vdW-DF gives ordered AlAs0.2Sb0.8 (Imm2) a theoretical smallest direct gap of 1.201 eV.

TASK gives ordered In0.5Ga0.5AsO4 (Immm) a mean electron effective mass of 0.27 electron masses.

r2SCAN gives ordered CaAs0.5P3.5 (P1) a hole mass (harmonic mean over directions) of 0.574 m_e, a shear modulus (Hill average) of 24.83 GPa, a Young's modulus (Hill average) of 64.12 GPa, a Poisson's ratio (Hill average) of 0.291 and a longitudinal speed of sound in a polycrystal of 5.680 km/s.

PBEsol predicts that Ba2NiCu (R3m) (constrained to the Ba2PtCu lattice) has a resistivity from phonons at 300 K (in the basal plane) of 42.91 μΩ cm, a resistivity from phonons at 300 K (along c) of 43.57 μΩ cm, an electron-phonon coupling constant λ of 0.349 and an electrons' mean free path at 300 K of 4.899 nm.

PBEsol predicts that HfIrAg2 (P4/mmm) has a volume of 16.8 Å³ per atom.

GW (G0W0@r²SCAN) gives Li2H4O2BrI (Pmm2) (-1% uniaxial strain along [001]) a theoretical band gap of 6.58 eV.

r2SCAN predicts that In4N3P (Cm) (remark: without LO-TO splitting) has a highest zone-center phonon frequency of 519 cm⁻¹.

r2SCAN gives CdHg6S7 (R3m) a density of 7.040 g/cm³, a mean distance to the nearest neighbour of 2.562 Å, a lattice constant a of 4.189 Å, a lattice constant c of 71.73 Å and a mean distance from the Hg site to its 4 nearest neighbours of 2.566 Å.

PBEsol0 predicts that Cs2Al2N2S (C2/m) has a theoretical smallest direct gap of 3.103 eV.

MACE-MPA-0 (machine-learned potential) predicts that CdSbP (C2) (under uniaxial strain of +0.5% in the [100] direction) has an energy relative to the unstrained cell of 0.064 meV/atom and a uniaxial stress, positive in tension of 0.149 GPa.

HSEsol gives Ru2Ni3 (C2/m) a theoretical band gap of 0.00 eV.

Experimentally, unstrained TiSi2 (Fddd) has a plasma energy of 4.2 eV (optical). PBEsol gives C54-TiSi2 (under uniaxial strain of -1.2% in the [001] direction) a density of states within about 0.2 eV of the Fermi level of 0.360 states/eV per atom, a Drude plasma energy (mean over directions) of 5.177 eV, a resistivity times mean free path, ρλ (mean over directions) of 12.13 10⁻¹⁶ Ω m² and a uniaxial stress, positive in tension of -4.801 GPa.